[r2SCAN+rVV10] cubic zinc-blende GaN with 25% of the cations substituted by Mg and 12.5% by Ta, stress-free, one quasi-random Ga30Mg12Ta6N48 cell: V/N_cation = 24.11 Å³